At the SevenNet-0 (machine-learned potential) level, Cr2 Fe1 Mo1 Ta2 (space group C2/m) shows a modulus of rigidity (Hill average) of 48.76 GPa, a Young's modulus E in the Hill approximation of 135.8 GPa, a maximum zone-centre vibrational frequency of the computational cell of 292.8 1/cm, a mixing enthalpy with respect to R3̄m Ta₂Cr₃Fe and R3̄m Ta₂Mo₃Fe of 13.49 meV atom⁻¹, a Voigt-Reuss-Hill Poisson ratio ν_VRH of 0.393 and a longitudinal wave speed cL in a polycrystal of 4.832 km/s.

According to EAM (force field), Mo1 Ni5 (space group Cmmm) has a modulus of rigidity (Hill average) of 53.87 GPa, a Young's modulus E in the Hill approximation of 145.4 GPa, a Voigt-Reuss-Hill Poisson ratio ν_VRH of 0.350, a longitudinal wave speed cL in a polycrystal of 4.985 km/s, a polycrystalline transverse sound velocity of 2.395 km/s and an elastic Debye temperature θD of 355.4 K.

At the MACE-MPA-0 (machine-learned potential) level, Bi4 Eu1 Mg2 Sr1 (space group Cmcm) shows a modulus of rigidity (Hill average) of 20.77 GPa, a Young's modulus E in the Hill approximation of 51.22 GPa, a maximum zone-centre vibrational frequency of the computational cell of 236.9 1/cm, a mixing enthalpy with respect to I4/mmm EuMgBi₂ and I4/mmm SrMgBi₂ of 3.232 meV atom⁻¹, a Voigt-Reuss-Hill Poisson ratio ν_VRH of 0.233 and a longitudinal wave speed cL in a polycrystal of 2.855 km/s.

At the SevenNet-0 (machine-learned potential) level, Cu2 La3 Ni7 (space group C2/m) shows a modulus of rigidity (Hill average) of 28.43 GPa, a Young's modulus E in the Hill approximation of 78.60 GPa, a c11 of 148.8 GPa, a c12 of 93.36 GPa, a c13 of 85.06 GPa and a c33 of 180.6 GPa.

At the Stillinger-Weber (force field) level, Cd4Zn6Te3SSe6 (space group Pm) shows a modulus of rigidity (Hill average) of 28.79 GPa, a Young's modulus E in the Hill approximation of 75.10 GPa, a maximum zone-centre vibrational frequency of the computational cell of 406.8 1/cm, a mixing enthalpy with respect to R3m Cd₂Zn₃S₂Se₃ and R3m Cd₂Zn₃Te₂Se₃ of 11.62 meV atom⁻¹, a Voigt-Reuss-Hill Poisson ratio ν_VRH of 0.305 and a longitudinal wave speed cL in a polycrystal of 4.301 km/s.

According to PET-OMat-S (machine-learned potential), Cl2 Hg1 S2 Sb2 (space group C2/m) (remark: doubtful: it relaxed to a cell whose proportions differ from the given one's by over 8%) has a modulus of rigidity (Hill average) of 2.95 GPa, a Young's modulus E in the Hill approximation of 7.77 GPa, a maximum zone-centre vibrational frequency of the computational cell of 307.1 1/cm, a Voigt-Reuss-Hill Poisson ratio ν_VRH of 0.319, a longitudinal wave speed cL in a polycrystal of 1.578 km/s and a polycrystalline transverse sound velocity of 0.814 km/s.

According to PET-OMat-S (machine-learned potential), Hf3 Ta3 V2 Zr1 (space group R3) has a modulus of rigidity (Hill average) of 33.67 GPa, a Young's modulus E in the Hill approximation of 92.78 GPa, a maximum zone-centre vibrational frequency of the computational cell of 195.1 1/cm, a mixing enthalpy with respect to P3m1 HfTaZr and P3m1 HfTaV of -15.42 meV atom⁻¹, a Voigt-Reuss-Hill Poisson ratio ν_VRH of 0.378 and a longitudinal wave speed cL in a polycrystal of 3.737 km/s.

According to MACE-MPA-0 (machine-learned potential), Co4 Fe4 Ni1 Ru1 (space group Pm) has a modulus of rigidity (Hill average) of 65.34 GPa, a Young's modulus E in the Hill approximation of 175.8 GPa, a maximum zone-centre vibrational frequency of the computational cell of 252.9 1/cm, a Voigt-Reuss-Hill Poisson ratio ν_VRH of 0.345, a longitudinal wave speed cL in a polycrystal of 5.646 km/s and a polycrystalline transverse sound velocity of 2.744 km/s.

At the PET-MAD-S 1.6 (machine-learned potential) level, P4 Se1 Te3 Y8 (space group Imm2) shows a modulus of rigidity (Hill average) of 41.17 GPa, a Young's modulus E in the Hill approximation of 101.7 GPa, a maximum zone-centre vibrational frequency of the computational cell of 297.2 1/cm, a mixing enthalpy with respect to P63/mmc Y₂PTe and P63/mmc Y₂PSe of 6.155 meV atom⁻¹, a Voigt-Reuss-Hill Poisson ratio ν_VRH of 0.235 and a longitudinal wave speed cL in a polycrystal of 4.763 km/s.

According to SevenNet-0 (machine-learned potential), Sb1 Y2 (space group I4/mmm) has a modulus of rigidity (Hill average) of 20.81 GPa, a Young's modulus E in the Hill approximation of 55.98 GPa, a c11 of 76.90 GPa, a c12 of 50.51 GPa, a c13 of 47.65 GPa and a c33 of 100.3 GPa.

At the r²SCAN level, ordered Cs₂S₀.₅Te₀.₅ (space group R3̄m) shows a modulus of rigidity (Hill average) of 4.21 GPa, a Young's modulus E in the Hill approximation of 11.37 GPa, a c11 of 17.07 GPa, a c12 of 9.97 GPa, a c13 of 10.45 GPa and a c33 of 19.28 GPa.

According to MACE-MPA-0 (machine-learned potential), Ac4Ag4O4SeS3 (space group I4mm) has a modulus of rigidity (Hill average) of 33.63 GPa, a Young's modulus E in the Hill approximation of 87.39 GPa, a c11 of 137.3 GPa, a c12 of 47.53 GPa, a c13 of 49.37 GPa and a c33 of 95.04 GPa.